Calculated properties

AlCu5Si in C2/m / r²SCAN / magnetic moment 0.00 μB per atom
Mo2BeCN2 in R3m / r²SCAN / magnetic moment 0.00 μB per atom
Sn2Cr2S5 in Pnma / r²SCAN+rVV10 / largest atomic moment 2.74 μB / magnetisation 0.00 T / lead of parallel spins over the best other order -18 meV per magnetic atom
IrInFeS5 in P2/m / HSE06+D3 / calculated band gap 1.19 eV